Calculated properties

Sc₃CoNiPt in I4/mmm | HISS | theoretical Eg 0.0 eV
Ba2Zn2O2SeTe in P3m1 | DFT (PBEsol) (remark: without LO-TO splitting) | highest phonon wavenumber at q = 0 (without LO–TO splitting) 570 cm^-1
Mg₃Hf₃Cu₃ZnIn₂ in Imm2 | DFT (PBEsol) | K0 97 GPa
W₈Hg in I4/mmm, uniaxial [001] strain of +2.4% | SG4 | V/N 16 Å³ per atom
TlMgYCl6 in P312 | DFT (PBEsol) | formation energy from the elements -1.9 eV per atom
Si4GeSn3 in Cmm2, +3% biaxial strain in the (001) plane | r2SCAN meta-GGA | a 8.491 angstrom | lattice constant b 8.601 angstrom | unit-cell parameter c 5.789 angstrom | crystallographic density Dx 4.251 g/cm3 | average nearest-neighbor distance ⟨dNN⟩ 2.525 angstrom | shortest Si–neighbor distance in the first coordination shell 2.465 angstrom
Cd₃IrAu₂ in P4/mmm, with the lattice vectors of Mg₃IrAu₂ | r2SCAN meta-GGA | DOS near EF (about ±0.2 eV) 0.244 states/eV per atom | Drude plasma energy ħω_p averaged over directions 6.365 eV | free-carrier plasma energy in the ab plane 6.531 eV | unscreened plasma frequency along c 6.021 eV | mean ρ0 × λ over crystal directions 12.91 10⁻¹⁶ Ω m² | basal-plane resistivity scaling figure of merit (ρ0λ) 11.98 10⁻¹⁶ Ω m²
Ca₄N₂HBr in R3̄m | DFT (PBEsol) | V/N 18 Å³ per atom